Simulation summary

At the r²SCAN level, Bi(Mn) in kieserite-type H2MnSeO5 (on 1 of 4 sublattice sites) (remark: not the ground state) shows a net μ_spin per cell of 16 μB and a largest single-site spin moment (m_max) of 4.369 μB.
At the r²SCAN level, Fe(Mn) in a sheet of MnS2 (dopant: Fe, 25%) shows a net μ_spin per cell of 10.92 μB and a largest single-site spin moment (m_max) of 3.047 μB.
At the HSE06 level, neutral Fe(i) in langasite Ba3Fe3Si2TaO14 (supercell of 46 atoms) (remark: not the ground state) shows a net μ_spin per cell of 32 μB and a largest single-site spin moment (m_max) of 4.010 μB.
According to PBEsol, a neutral Tl vacancy in CaTl2O4 (Cmcm) (42-atom cell) has a net μ_spin per cell of 0.930 μB and a largest single-site spin moment (m_max) of 0.348 μB.
At the LDA level, neutral V(N) in InAl2NP2 (I-4m2, #119) (supercell of 30 atoms) (remark: doubtful) shows a net μ_spin per cell of 0.000 μB and a largest single-site spin moment (m_max) of 0.000 μB.
According to PBEsol, neutral V(Pb) in Cs2PbCl2At2 (I4/mmm, #139) (supercell of 35 atoms) (remark: doubtful) has a net μ_spin per cell of 0.414 μB and a largest single-site spin moment (m_max) of 0.076 μB.
At the r²SCAN level, neutral V(Cu) in a sheet of CuGeO3 (supercell of 30 atoms) (remark: not the ground state) shows a net μ_spin per cell of 3 μB and a largest single-site spin moment (m_max) of 0.655 μB.
According to AK13, Sb(Se) (site 1 of 3) in Cd7Se3Te4 (R3m, #160) (on 1 of 9 sublattice sites) (remark: doubtful) has a net μ_spin per cell of 1 μB.
According to WC, a neutral O vacancy (site 4 of 5) in Y6TaNbO14 (C2/m) (44-atom cell) has a net μ_spin per cell of 0.000 μB and a largest single-site spin moment (m_max) of 0.600 μB.
At the PBEsol level, MnAl (Pm-3m) shows a net μ_spin per cell of 29.55 μB and a largest single-site spin moment (m_max) of 1.849 μB. As measured, MnAl (τ, P4/mmm) has an ordered moment of 1.94 μB (for Mn).
According to PBEsol, neutral V(Cs) (next to 1 Br, 3 Cl and 2 H) in Cs4HCl2Br (P2/m, #10) (supercell of 32 atoms) has a net μ_spin per cell of 1 μB and a largest single-site spin moment (m_max) of 0.269 μB.
According to rev-vdW-DF2, Mn(Si) in CdI2-type SiS2 (on 1 of 9 sublattice sites) has a net μ_spin per cell of 3 μB and a largest single-site spin moment (m_max) of 2.797 μB.
At the r2SCAN+D3(BJ) level, neutral V(H) in LiH3N3C3O3Cl (R3m, #160) (supercell of 28 atoms) (remark: doubtful: it relaxed to a cell whose proportions differ from the given one's by over 8%) shows a net μ_spin per cell of 1 μB and a largest single-site spin moment (m_max) of 0.433 μB.
According to r2SCAN+rVV10, neutral Mn(V) in K2BaMnV2O8 (P-3m1, #164) (supercell of 28 atoms) has a net μ_spin per cell of 12 μB and a largest single-site spin moment (m_max) of 4.366 μB.
At the r²SCAN level, Ge(Sn) in Ag2MnSnS4 (I-4, #82) (on 1 of 4 sublattice sites) shows a net μ_spin per cell of 0.000 μB and a largest single-site spin moment (m_max) of 4.307 μB.
At the r2SCAN+rVV10 level, Cu(In) in spinel CdIn2O4 (Fd-3m, #227) (on 1 of 8 sublattice sites) shows a net μ_spin per cell of 2 μB and a largest single-site spin moment (m_max) of 1.010 μB.
According to PBEsol, Ce(Y) in scheelite-type YVO4 (dopant: Ce, 12.5%) has a net μ_spin per cell of 0.999 μB and a largest single-site spin moment (m_max) of 0.677 μB.
According to PBEsol, Rh(Nb) in monoclinic AlNbO4 (on 1 of 6 sublattice sites) has a net μ_spin per cell of 2 μB and a largest single-site spin moment (m_max) of 0.794 μB.
At the r²SCAN level, Zn substituting for Cu in Cs4Cu2SbBi (Amm2) (1 in 8) shows a net μ_spin per cell of 1 μB and a largest single-site spin moment (m_max) of 0.090 μB.
According to r2SCAN+D4, N(O) in Sr2CuO2Cl (R-3m, #166) (on 1 of 8 sublattice sites) has a net μ_spin per cell of 1 μB and a largest single-site spin moment (m_max) of 0.435 μB.
At the LDA level, Sb(Te) (site 2 of 4) in TiMo2Se2Te4 (P3m1, #156) (on 1 of 16 sublattice sites) (remark: doubtful) shows a net μ_spin per cell of 0.000 μB and a largest single-site spin moment (m_max) of 0.000 μB.
According to r2SCAN+D3(BJ)-ATM, As(Te) (next to 1 Cd, 2 Mg and 1 Zn) in MgCdZn2Te4 (Pm, #6) (dopant: As, 12.5%) (remark: doubtful) has a net μ_spin per cell of 0.177 μB and a largest single-site spin moment (m_max) of 0.038 μB.
According to PBEsol, a neutral Se-on-Ga antisite (next to 1 Ga, 1 S and 2 Se) in a sheet of Ga2SeS (32-atom cell) has a net μ_spin per cell of 1 μB and a largest single-site spin moment (m_max) of 0.327 μB.
At the PBEsol level, Si(As) in Li4SrAs2 (R-3m, #166) (on 1 of 14 sublattice sites) (remark: doubtful) shows a net μ_spin per cell of 0.136 μB and a largest single-site spin moment (m_max) of 0.027 μB.
At the HLE17 level, a neutral B vacancy (next to 3 N) in B5N3P2 (Imm2) (70-atom cell) shows a net μ_spin per cell of 1.003 μB and a largest single-site spin moment (m_max) of 0.358 μB.
At the r2SCAN+rVV10 level, Mn(Zn) (site 3 of 3) in 6H-ZnS (on 1 of 18 sublattice sites) shows a net μ_spin per cell of 5 μB and a largest single-site spin moment (m_max) of 4.302 μB.
At the PBEsol level, Zn substituting for Cr (site 1 of 2) in MnCr2TiSe6 (R3) (1 in 6) shows a net μ_spin per cell of 0.909 μB and a largest single-site spin moment (m_max) of 3.438 μB.
According to PBEsol, Co(Cr) in Ba2CrNbO6 (Fm-3m, #225) (on 1 of 4 sublattice sites) (remark: not the ground state; doubtful: the moment doesn't fit the electron count, so bands are partly filled on this k-mesh) has a net μ_spin per cell of 11.8 μB and a largest single-site spin moment (m_max) of 2.755 μB.
According to PBEsol+D3(BJ), Sb substituting for Se (site 1 of 2) in Cu3PS2Se2 (Pmn21) (1 in 8) (remark: doubtful: the moment doesn't fit the electron count, so bands are partly filled on this k-mesh) has a net μ_spin per cell of 0.738 μB and a largest single-site spin moment (m_max) of 0.234 μB.
According to N12, Pb(Al) in rhombohedral LaAlO3 (R-3c, #167) (dopant: Pb, 25%) has a net μ_spin per cell of 0.947 μB and a largest single-site spin moment (m_max) of 0.239 μB.
At the PBEsol level, neutral Fe(Sn) in TaMnFeSn (F-43m, #216) (supercell of 32 atoms) (remark: doubtful: the moment doesn't fit the electron count, so bands are partly filled on this k-mesh) shows a net μ_spin per cell of 4.222 μB and a largest single-site spin moment (m_max) of 2.813 μB.
At the r2SCAN+D3(BJ) level, N(O) (next to 3 Ge) in TiGeO4 (Pmmm, #47) (dopant: N, 12.5%) shows a net μ_spin per cell of 1 μB and a largest single-site spin moment (m_max) of 0.730 μB.